r2SCAN molecular dynamics gives the recoil ejection of AlF from the surface of F/Al(111) at a coverage of 3.6 atoms/nm² (kick along the outward normal to the group AlF as a whole with ligands that it shared with its neighbours, which has 8 Al-Al and 1 F-Al bonds to the surface and whose Al lies 3.72 Å below the highest atom, 0.83 nm² cell at 0 K, one trajectory after a recoil of 4.942 eV) an outward z-displacement of AlF at time 13.07 fs of 0.58 Å, an outward z-displacement of AlF at time 23.79 fs of 1.01 Å, an outward z-displacement of AlF at time 39.96 fs of 1.54 Å, an outward z-displacement of AlF at time 57.89 fs of 2.01 Å, an outward z-displacement of AlF at time 84.41 fs of 2.55 Å and an outward z-displacement of AlF at time 113.47 fs of 3.01 Å.